Formula	Space group	Functional	Result	experiment
RuNiGe2Si2	R-3m	GGA-PBEsol	formation energy -0.24 eV/atom	-
strontium hafnate (SrHfO3)	R-3c	GGA-PBEsol	volumetric mass density 7.747 g/cm3; average nearest-neighbor distance ⟨d_NN⟩ 2.157 Å; unit cell dimension a 5.769 Å; unit-cell parameter c 14.02 Å; mean Hf-site bond distance (CN = 6) 2.067 Å	SrHfO3 (orthorhombic perovskite, Pnma): density = 7.6 g/cm³